alpha-Al2O3, N-C pair (N_O–C_Al), charge -1, spin 1/2, about C1 symmetry, nucleus: Al with 6 O at 1.75 to 2.12 Å, 3.15 Å from the atom with the most spin by HSE (remark: this charge is never the stable one; the isotropic part lacks core polarization) => isotropic ²⁷Al hyperfine coupling a 17.5 MHz, axial ²⁷Al hyperfine coupling b (A∥ = a + 2b) 1.40 MHz
AlN, H-vacancy pair (H_i–V_Al), charge +1, spin 3/2, about Cs symmetry, nucleus: Al with 4 N at 1.87 to 1.88 Å, 1.88 Å from the atom with the most spin, mean of 2 alike, the lower in isotropic coupling's size of 2 such by r2SCAN on HSE06 geometries (remark: a state with opposed spins is lower; the ground state is unsure; the isotropic part lacks core polarization) => isotropic ²⁷Al hyperfine coupling a -9.66 MHz, axial ²⁷Al hyperfine coupling b (A∥ = a + 2b) 0.33 MHz